La5Ti5O17 (space group Pnnm, orthorhombic) by r2SCAN+U -> La 5d electron count per atom (filled states) 1.1, centre of gravity of the occupied La 5d states with respect to the Fermi energy -6.03 eV, La 4f electron count per atom (filled states) 0.2, centre of gravity of the occupied La 4f states with respect to the Fermi energy -4.86 eV, Ti 3d electron count per atom (filled states) 1.9, centre of gravity of the occupied Ti 3d states with respect to the Fermi energy -6.10 eV
CuAg2Al6 (space group Immm, orthorhombic) by DFT-r2SCAN -> Cu 3d electron count per atom (filled states) 9.7, centre of gravity of the occupied Cu 3d states with respect to the Fermi energy -4.35 eV, Ag 4d electron count per atom (filled states) 9.6, centre of gravity of the occupied Ag 4d states with respect to the Fermi energy -6.46 eV, Al 3p electron count per atom (filled states) 2.2, centre of gravity of the occupied Al 3p states with respect to the Fermi energy -3.49 eV
ordered Ba0.5Sr0.5B6 (space group Fm-3m, cubic) by DFT-r2SCAN -> Ba 5p electron count per atom (filled states) 5.9, centre of gravity of the occupied Ba 5p states with respect to the Fermi energy -12.29 eV, B 2p electron count per atom (filled states) 2.5, centre of gravity of the occupied B 2p states with respect to the Fermi energy -4.17 eV
Ba2Cu2ZrS5 (space group C2/m) by DFT-r2SCAN -> Ba 5p electron count per atom (filled states) 6.0, band center ε_5p − E_VBM of occupied Ba states -13.06 eV, Cu 3d electron count per atom (filled states) 9.7, band center ε_3d − E_VBM of occupied Cu states -2.24 eV, Zr 4d electron count per atom (filled states) 2.7, S 3p electron count per atom (filled states) 5.1
CaPt2InSi (space group P4/nmm) by DFT-r2SCAN -> Pt 5d electron count per atom (filled states) 9.1, centre of gravity of the occupied Pt 5d states with respect to the Fermi energy -3.86 eV, In 5s electron count per atom (filled states) 1.2, centre of gravity of the occupied In 5s states with respect to the Fermi energy -6.05 eV, In 5p electron count per atom (filled states) 2.3, centre of gravity of the occupied In 5p states with respect to the Fermi energy -3.52 eV
Y2RhAuIn4 (space group Amm2, orthorhombic) by DFT-r2SCAN -> Y 4d electron count per atom (filled states) 2.0, centre of gravity of the occupied Y 4d states with respect to the Fermi energy -2.27 eV, Rh 4d electron count per atom (filled states) 8.4, centre of gravity of the occupied Rh 4d states with respect to the Fermi energy -2.20 eV, Au 5d electron count per atom (filled states) 9.5, centre of gravity of the occupied Au 5d states with respect to the Fermi energy -5.33 eV
La2VPt3Ge4 (space group P-4m2) by DFT-r2SCAN -> La 5d electron count per atom (filled states) 2.1, centre of gravity of the occupied La 5d states with respect to the Fermi energy -2.72 eV, La 4f electron count per atom (filled states) 0.2, centre of gravity of the occupied La 4f states with respect to the Fermi energy -1.89 eV, V 3d electron count per atom (filled states) 3.8, centre of gravity of the occupied V 3d states with respect to the Fermi energy -1.48 eV
NiPt5 (space group C2/m) by DFT-r2SCAN -> Ni 3d electron count per atom (filled states) 8.6, centre of gravity of the occupied Ni 3d states with respect to the Fermi energy -2.34 eV, Pt 5d electron count per atom (filled states) 9.0, centre of gravity of the occupied Pt 5d states with respect to the Fermi energy -3.49 eV
Pd2HfSb (space group P63/mmc, hexagonal) by DFT-r2SCAN -> Sb 5p electron count per atom (filled states) 3.6, centre of gravity of the occupied Sb 5p states with respect to the Fermi energy -4.07 eV
Ti2V4Zn3N3 (space group C2/c, monoclinic) by DFT-r2SCAN -> N 2p electron count per atom (filled states) 4.1, centre of gravity of the occupied N 2p states with respect to the Fermi energy -6.22 eV
CuInGa3 (space group P21/m, monoclinic) by DFT-r2SCAN -> Ga 4s electron count per atom (filled states) 1.2, centre of gravity of the occupied Ga 4s states with respect to the Fermi energy -5.98 eV, Ga 4p electron count per atom (filled states) 2.0, centre of gravity of the occupied Ga 4p states with respect to the Fermi energy -4.19 eV
C9H14N2O6 (space group P21, monoclinic) by r2SCAN+rVV10 -> C 2p electron count per atom (filled states) 2.5, band center ε_2p − E_VBM of occupied C states -5.39 eV, H 1s electron count per atom (filled states) 0.6, band center ε_1s − E_VBM of occupied H states -5.89 eV, O 2p electron count per atom (filled states) 4.7, band center ε_2p − E_VBM of occupied O states -3.53 eV
ordered Sn2.5Ge0.5Sb2 (space group I4/mmm, tetragonal) by r2SCAN+rVV10 -> Ge 4p electron count per atom (filled states) 2.7, centre of gravity of the occupied Ge 4p states with respect to the Fermi energy -2.70 eV, Sb 5s electron count per atom (filled states) 1.7, centre of gravity of the occupied Sb 5s states with respect to the Fermi energy -9.13 eV, Sb 5p electron count per atom (filled states) 3.3, centre of gravity of the occupied Sb 5p states with respect to the Fermi energy -2.96 eV
AgCdInS3 (space group Cm, monoclinic) by r2SCAN+rVV10 -> Ag 4d electron count per atom (filled states) 9.8, band center ε_4d − E_VBM of occupied Ag states -3.05 eV, Cd 4d electron count per atom (filled states) 10, band center ε_4d − E_VBM of occupied Cd states -8.41 eV, In 5s electron count per atom (filled states) 0.9, band center ε_5s − E_VBM of occupied In states -7.15 eV
C12H8N2O9P2VZn2 (space group P-1, triclinic) by r2SCAN+rVV10 -> N 2p electron count per atom (filled states) 3.3, band center ε_2p − E_VBM of occupied N states -5.48 eV, H 1s electron count per atom (filled states) 0.6, band center ε_1s − E_VBM of occupied H states -6.78 eV, Zn 3d electron count per atom (filled states) 9.9, band center ε_3d − E_VBM of occupied Zn states -5.90 eV
ScNi4Ga8 (space group I4/mmm, tetragonal) by DFT-r2SCAN -> Ga 4p electron count per atom (filled states) 2.3, centre of gravity of the occupied Ga 4p states with respect to the Fermi energy -4.56 eV
Yb2Cu(SO4)2(TeO3)2 (space group P-1) by r2SCAN+U -> Te 5s electron count per atom (filled states) 1.3, band center ε_5s − E_VBM of occupied Te states -8.15 eV, Te 5p electron count per atom (filled states) 1.9, band center ε_5p − E_VBM of occupied Te states -4.05 eV, S 3p electron count per atom (filled states) 1.2, band center ε_3p − E_VBM of occupied S states -6.30 eV
HoNiGe (space group Pnma, orthorhombic) by DFT-r2SCAN -> Ge 4p electron count per atom (filled states) 3.2, centre of gravity of the occupied Ge 4p states with respect to the Fermi energy -2.87 eV
TaGa2 (space group Cmcm) by DFT-r2SCAN -> Ta 5d electron count per atom (filled states) 4.2, centre of gravity of the occupied Ta 5d states with respect to the Fermi energy -2.36 eV, Ga 4s electron count per atom (filled states) 1.0, centre of gravity of the occupied Ga 4s states with respect to the Fermi energy -6.75 eV, Ga 4p electron count per atom (filled states) 2.1, centre of gravity of the occupied Ga 4p states with respect to the Fermi energy -3.77 eV
CrPd6Au2 (space group P42/mnm, tetragonal) by DFT-r2SCAN -> Cr 3d electron count per atom (filled states) 4.8, centre of gravity of the occupied Cr 3d states with respect to the Fermi energy -1.67 eV, Pd 4d electron count per atom (filled states) 9.3, centre of gravity of the occupied Pd 4d states with respect to the Fermi energy -2.38 eV, Au 5d electron count per atom (filled states) 9.7, centre of gravity of the occupied Au 5d states with respect to the Fermi energy -4.28 eV
K2CaZnAs2 (space group Ibam, orthorhombic) by r2SCAN+rVV10 -> As 4p electron count per atom (filled states) 4.8, band center ε_4p − E_VBM of occupied As states -1.27 eV
Fe4Co8GaGe3 (space group R-3m, rhombohedral) by DFT-r2SCAN -> Ga 4p electron count per atom (filled states) 2.8, centre of gravity of the occupied Ga 4p states with respect to the Fermi energy -4.24 eV, Ge 4s electron count per atom (filled states) 1.4, centre of gravity of the occupied Ge 4s states with respect to the Fermi energy -10.40 eV, Ge 4p electron count per atom (filled states) 3.4, centre of gravity of the occupied Ge 4p states with respect to the Fermi energy -4.98 eV
C14H9BrN4O (space group C2/m, monoclinic) by r2SCAN+rVV10 -> N 2p electron count per atom (filled states) 3.3, band center ε_2p − E_VBM of occupied N states -4.22 eV, Br 4p electron count per atom (filled states) 5.0, band center ε_4p − E_VBM of occupied Br states -2.41 eV
Cu3Mn2F12·12H2O (space group P-1, triclinic) by r2SCAN+U -> Cu 3d electron count per atom (filled states) 9.2, band center ε_3d − E_VBM of occupied Cu states -3.49 eV, Mn 3d electron count per atom (filled states) 4.8, band center ε_3d − E_VBM of occupied Mn states -3.62 eV, O 2p electron count per atom (filled states) 5.0, band center ε_2p − E_VBM of occupied O states -4.84 eV
LaPd2Si (space group Cmcm, orthorhombic) by DFT-r2SCAN -> Si 3p electron count per atom (filled states) 2.8, centre of gravity of the occupied Si 3p states with respect to the Fermi energy -3.48 eV
Ru3Ga2Al (space group Cmmm) by DFT-r2SCAN -> Al 3p electron count per atom (filled states) 1.9, centre of gravity of the occupied Al 3p states with respect to the Fermi energy -3.89 eV
Ca2AgGa4Al3 (space group P-4m2, tetragonal) by DFT-r2SCAN -> Al 3p electron count per atom (filled states) 2.3, centre of gravity of the occupied Al 3p states with respect to the Fermi energy -3.48 eV
ZnCoP2O7 (space group P21/c, monoclinic) by r2SCAN+U -> O 2p electron count per atom (filled states) 5.1, band center ε_2p − E_VBM of occupied O states -3.73 eV
La2CuAl7 (space group P4mm) by DFT-r2SCAN -> La 5d electron count per atom (filled states) 2.3, centre of gravity of the occupied La 5d states with respect to the Fermi energy -2.47 eV, La 4f electron count per atom (filled states) 0.2, centre of gravity of the occupied La 4f states with respect to the Fermi energy -1.65 eV, Cu 3d electron count per atom (filled states) 9.7, centre of gravity of the occupied Cu 3d states with respect to the Fermi energy -3.82 eV
CH6N5NaO3 (space group C2/c, monoclinic) by r2SCAN+rVV10 -> H 1s electron count per atom (filled states) 0.4, band center ε_1s − E_VBM of occupied H states -7.48 eV
ScZnSb2 (space group Cm) by DFT-r2SCAN -> Sc 3d electron count per atom (filled states) 2.0, centre of gravity of the occupied Sc 3d states with respect to the Fermi energy -2.04 eV, Zn 3d electron count per atom (filled states) 10, centre of gravity of the occupied Zn 3d states with respect to the Fermi energy -7.54 eV, Sb 5s electron count per atom (filled states) 1.7, centre of gravity of the occupied Sb 5s states with respect to the Fermi energy -9.40 eV
Cu3CoCr8Se16 (space group P-4m2, tetragonal) by DFT-r2SCAN -> Cu 3d electron count per atom (filled states) 9.7, centre of gravity of the occupied Cu 3d states with respect to the Fermi energy -2.17 eV, Co 3d electron count per atom (filled states) 7.5, centre of gravity of the occupied Co 3d states with respect to the Fermi energy -2.62 eV, Cr 3d electron count per atom (filled states) 4.8, centre of gravity of the occupied Cr 3d states with respect to the Fermi energy -2.09 eV